{"compound": "W2NiP3", "space_group": "C2/m", "system": "(100) surface, 12.1 Å film", "method": "PBEsol", "workfunction [eV]": 4.7}